Task: estimate the binary-encounter-Bethe (BEB) theory on G0W0 levels//ωB97X-D3(BJ) result for gaseous GaCl(NMe2) (name: chloro(dimethylamido)gallium) (remark: not checked against measurements).
Answer: total electron-impact ionization cross section at 70 eV 15.1 Å², total electron-impact ionization cross section at 100 eV 14.6 Å², total electron-impact ionization cross section at 200 eV 11.7 Å², total electron-impact ionization cross section at 500 eV 7.06 Å² and total electron-impact ionization cross section at 1000 eV 4.38 Å²

Task: estimate the rev-vdW-DF2 result for TiBr4 adsorbed on Si-terminated C54-TiSi2(111) precovered with 3.7 N(CH3)2 per nm² (1.36 nm² cell) (remark: this method missed its lab check on clean surfaces; an adsorbed state may be short-lived).
Answer: adsorption energy (negative if bound) -0.71 eV

Task: estimate the DD-PBE0 on HSE06 geometries result for the Si_La–Y_La center in A-lanthanum oxide (charge 0, spin 1/2, about Cs symmetry, nucleus: La with 7 O at 2.35 to 2.75 Å, 6.64 Å from the atom with the most spin, mean of 2 alike) (remark: this charge is never the stable one; the isotropic part lacks core polarization).
Answer: isotropic ¹³⁹La hyperfine coupling a 13.7 MHz and axial ¹³⁹La hyperfine coupling b (A∥ = a + 2b) -0.23 MHz

Task: estimate the r2SCAN on HSE06 geometries result for the Ga_Ge–N_Ge center in diamond-cubic germanium (at the measured lattice, charge -1, spin 1/2, about C3v symmetry, nucleus: Ge with 1 N at 2.08 Å and 3 Ge at 2.50 Å, with the most spin, mean of 3 alike) (remark: the cell is far too small for this state; sensitive to the k-mesh).
Answer: net spin on the atom (in its Voronoi cell) 0.072 electrons

Task: estimate the binary-encounter-Bethe (BEB) theory on G0W0 levels//ωB97X-D3(BJ) result for gaseous AsOI (name: iodooxoarsenic) (remark: not checked against measurements).
Answer: electron energy at the peak of the ionization cross section 64 eV

Q: What does HSE06 give for the Be_Ga–Mn_Ga center in wurtzite gallium nitride in P6₃mc (charge +1, spin 1, about Cs symmetry, nucleus: Mn with 4 N at 1.72 to 1.84 Å, part of the defect and with the most spin) (remark: not checked against measurements)?
A: The quadrupole coupling eQVzz/h of ⁵⁵Mn is -17.0 MHz and the field-gradient asymmetry η is 0.11.

Task: estimate the harmonic transition-state theory on RPBE//rev-vdW-DF2 result for CH₃OH* decomposition to CH₃O* + H* over Rh(211) in the presence of coadsorbed ethylcyclopentadienyl (EtCp) at 1.7 nm⁻² (in-plane cell area 1.78 nm²) (remark: any barrier to entering the layer is left out).
Answer: log10 of the reaction probability per collision from the gas (300 °C, if the layer doesn't block it) -8.1

Q: What does DD-PBE0 on HSE06 geometries give for P on In's site next to P on In's site in zinc-blende InP in F-43m (charge +1, spin 1/2, about C1 symmetry, nucleus: P with 3 In at 2.55 to 2.56 Å and 1 P at 2.63 Å, with the most spin) (remark: this charge is never the stable one)?
A: The net spin on the atom (in its Voronoi cell) is 0.306 electrons.

Task: estimate the r²SCAN result for the recoil ejection of H from the surface of hydroxylated monoclinic HfO2(-111), with 2.3 terminal OH, 2.3 bridging OH and 2.3 H2O per nm² (topmost H, bonded to 1 surface O atom, initial velocity along the outward normal, 1.31 nm² supercell, T = 0 K).
Answer: length of its H-O bond to the surface (before the kick) 0.96 Å, Bader charge of the kicked H (before the kick) 0.59 e and mean Bader charge of the O bonded to it (before the kick) -1.28 e

Q: What does rev-vdW-DF2 give for the band of the O-H stretch of OH bonded to Hf (the 2nd highest in wavenumber of 3 such; one mode per cell) at the reacting site before the step Hf-O-H* + ZnEt2 → Hf-O-ZnEt* + C2H6 (earlier: HfCl4 binds at O-H and loses Cl as HCl, then H2O replaces the grafted group's Cl with OH, releasing HCl (three times)) on low-cristobalite SiO₂(101) (single-silanol coverage: 4.9 nm⁻²) (in-plane cell area of 1.6 nm²) (remark: not checked against measurements)?
A: The infrared intensity (per cell, field normal to the surface) is 0.6 km/mol.

Q: What does r2SCAN ΔSCF on r2SCAN+rVV10 geometries give for an N atom (in C8H25N4Zr; bonded to 2 C and Zr; one of 3 alike) of reacted Zr(NMe2)4 (turned into C8H25N4Zr (with H from the slab, on O)) on OH-terminated amorphous Al₂O₃ (7.2 OH nm⁻²) (at a coverage of 0.45/nm²) (remark: not checked against measurements; one small patch, and a learned potential made the glass; the surface is metastable, as it has a lower form; other products may be lower)?
A: The core-level N 1s binding-energy shift (relative to N bonded to 2 C and Zr in gaseous Zr(NMe2)4) is -0.56 eV, the initial-state part of the N 1s shift (relative to N bonded to 2 C and Zr in gaseous Zr(NMe2)4) is 0.05 eV and the final-state (screening) part of the N 1s shift (relative to N bonded to 2 C and Zr in gaseous Zr(NMe2)4) is -0.61 eV.

Task: estimate the PBEsol ΔSCF on r2SCAN+rVV10 geometries result for a Hf atom (bonded to 4 N, and to 2 O of the surface) of intact adsorbed Hf(NEtMe)4 on Mo(110) surface with a 1/2 ML (2×1) oxygen overlayer in threefold sites (at a coverage of 0.55/nm²) (remark: its lab check passed, but had no case like this; its calibration, in a metal, may not carry over; at best metastable, as a reacted form is lower; less sure for a transition metal in a compound).
Answer: core-level Hf 4f7/2 binding energy (from the Fermi level, calibrated to one measured line) 15.35 eV